Simulation summary

We ran HSE06, without spin-orbit coupling on LiTbS2 (R-3m) (remark: 4f levels left out) and found that its computed energy gap of the photodiode's absorbing layer is 2.80 eV.

We ran HSE06, with r2SCAN's spin-orbit correction on BaYAgTe3 (Cmcm) and found that its computed energy gap of the photodiode's absorbing layer is 1.13 eV.

We ran HSE06, with r2SCAN's spin-orbit correction on YBiSe3 (R3m) and found that its computed energy gap of the photodiode's absorbing layer is 0.76 eV.

We ran HSE06, with r2SCAN's spin-orbit correction on FeSbSe (P21/c) and found that its computed energy gap of the photodiode's absorbing layer is 1.18 eV.

We ran HSE06, with r2SCAN's spin-orbit correction on BiAlSeCl4 (I-4) and found that its computed energy gap of the photodiode's absorbing layer is 2.20 eV.

When germania (GeO2) (Fdd2) (wavelength: 160, thickness: 2000, diameter: 50, bias: 3, gap: HSE06, bands: semilocal) is calculated with HSE06, with r2SCAN's spin-orbit correction, the computed energy gap of the photodiode's absorbing layer is 5.46 eV.

When chalcopyrite magnesium germanium arsenide (wavelength: 940, thickness: 600, diameter: 5, bias: 1.2, gap: HSE06, bands: hse06, shift: -0.18) is calculated with HSE06, with r2SCAN's spin-orbit correction and a shift set by hand (remark: with an input set by hand), the computed energy gap of the photodiode's absorbing layer is 1.28 eV.

When yttrium indium oxide (YInO3) (I212121) (wavelength: 213, thickness: 1000, diameter: 30, bias: 2, gap: HSE06, bands: semilocal) is calculated with HSE06, with r2SCAN's spin-orbit correction, the computed energy gap of the photodiode's absorbing layer is 3.65 eV.

We ran HSE06, with r2SCAN's spin-orbit correction on ordered Ge0.5Si0.5O2 (P3121) (wavelength: 193, thickness: 2000, diameter: 80, bias: 5, gap: HSE06, bands: semilocal) and found that its computed energy gap of the photodiode's absorbing layer is 6.51 eV.

When K3Cu3Nb2Se8 (C2/c) is calculated with HSE06, with r2SCAN's spin-orbit correction, the computed energy gap of the photodiode's absorbing layer is 2.41 eV.

When Ba3OTe2 (Pnma) is calculated with HSE06, with r2SCAN's spin-orbit correction, the computed energy gap of the photodiode's absorbing layer is 2.34 eV.

We ran HSE06, without spin-orbit coupling on orthorhombic MgSiN2 (Pna21) and found that its computed energy gap of the photodiode's absorbing layer is 5.53 eV.

When Cs2Se3 (Cmc21) is calculated with HSE06, with r2SCAN's spin-orbit correction, the computed energy gap of the photodiode's absorbing layer is 1.63 eV.

When Ag2MgGeTe4 (I-4) (wavelength: 780, thickness: 2000, diameter: 20, bias: 3, gap: HSE06, bands: semilocal) is calculated with HSE06, with r2SCAN's spin-orbit correction, the computed energy gap of the photodiode's absorbing layer is 0.95 eV.

We ran HSE06, with r2SCAN's spin-orbit correction on Sb2AsS2 (C2/m) and found that its computed energy gap of the photodiode's absorbing layer is 0.61 eV.